Computed values

r²SCAN run on CrRu₂ZnGa (Pmmn), superlattice period 2 + 2 finished: mean distance from Ga to its 12 nearest neighbours = 2.726 Å